## Fe substituting for N in free-standing single-layer h-BN
HSE06 results
stable charge state at midgap Fermi level: 0.00 e
upper limit of the stable charge-state range: 1 e
lowest thermodynamically stable charge state: -1 e

## Ni adatom on freestanding monolayer 2H-WS2 under 2% biaxial tensile strain
rev-vdW-DF2 results
stable charge state at midgap Fermi level: 0.00 e